Computed values

Task: estimate the r²SCAN + transition-state theory result for amorphous InGaZnO₄ containing an H_i defect (sample #8, 168 atoms) (remark: a learned potential made the glass; the activation energy is too high, to judge by measurements; corrected for the glass's own relaxation).
Answer: base-10 logarithm of the defect diffusivity in cm²/s at 100 °C in the +1 charge state -18.9, base-10 logarithm of the defect diffusivity in cm²/s at 200 °C in the +1 charge state -15.5, base-10 logarithm of the defect diffusivity in cm²/s at 300 °C in the +1 charge state -13.2 and base-10 logarithm of the defect diffusivity in cm²/s at 400 °C in the +1 charge state -11.6